DFT results

[detailed balance with unit sticking on optB88-vdW//rev-vdW-DF2] Mo((CH3)3CN)2(N(CH3)2)2 adsorbed on Mo(111) (remark: the same calculation in rev-vdW-DF2 missed its lab check on binding energies; some starts fell apart, so it may be short-lived): log10 of the desorption rate constant in s⁻¹ at 200 °C = -25.9, log10 of the desorption rate constant in s⁻¹ at 300 °C = -17.2, log10 of the desorption rate constant in s⁻¹ at 400 °C = -11.1